When a sheet of Sn4SSe7 [Cm] (2 layers) is calculated with HSE03 (remark: doubtful), the effective mass of electrons is 0.31 m_e. We ran PBEsol+D3 on a sheet of Sn2S3Se [Cm] (1 layer) and found that its effective mass of electrons is 0.35 m_e. We ran DFT-PBEsol on RbIBr2 (rubidium dibromoiodate) [C2/m] and found that its effective mass of electrons is 0.73 m_e. We ran rVV10 on a sheet of Ge3As2P [C2/m] (1 layer) (remark: doubtful) and found that its effective mass of electrons is 0.23 m_e. When PbCs2Cl2At2 [I4/mmm] is calculated with mBEEF, the effective mass of electrons is 0.37 m_e. When Bi2BaO6 [Fddd] is calculated with DFT-PBEsol, the effective mass of electrons is 0.43 m_e. When a 2D sheet of LaH2I [P-3m1] (1L) is calculated with PBEsol+D3, the effective mass of electrons is 1.35 m_e. When Hg4MgCa3As4 [P1] is calculated with DFT-HSE06, the effective mass of electrons is 0.15 m_e.